First-principles data

## NH$_2$/NH-terminated amorphous Si$_3$N$_4$ (4.3 NH$_2$/nm², 4.3 NH/nm²), MoCl5 adsorbed on a full inhibitor layer of butanoic acid (bound by nPrCOOH + NH2* → C4H7O2* + NH3; 4.3 per nm²), A = 1.16 nm², P = 10 Pa
transition-state theory on rev-vdW-DF2//r²SCAN+rVV10 results
remark: not checked against measurements; its electronic state is in doubt; one patch of a glass that a learned potential made; the slab has a lower form; with estimated vibrations
log10(equilibrium coverage) of the molecularly adsorbed species at 400 °C, as a fraction of sites and with reactions neglected: -9.1